First-principles data

At the r2SCAN level, a neutral vacant boron site (site 1 of 5) in monoclinic InB5N4As2 in Cm, no. 8 (36 atoms per supercell) (remark: doubtful: the result may have an error that comes from the set-up or the analysis) shows an average outward relaxation of the first-neighbor shell around the defect of 0.282 Å.

According to HSE06, tetragonal V-Ir compound V7Ir in I4/mmm, no. 139 has a DOS near E_F (about ±0.4 eV) of 0.741 states/eV per atom.

At the mBEEF level, the (100) surface of Hg2ZnSTe2 in I-4m2 (6.5 Å film) shows an IP of 5.34 eV.

At the PBEsol level, an arsenic-for-germanium substitution (site 1 of 4) in monoclinic lanthanum yttrium nickel germanide LaYNi2Ge4 in C2, no. 5 (1-in-16 replacement) shows a substitution energy of -0.15 eV.